Simulation summary

Hf4SnB4S (P-6m2) by r2SCAN => density 11.08 g/cm³, energy above competing phases 29 meV/atom, cohesive energy 6.68 eV/atom, states at Fermi level 0.18 per eV per atom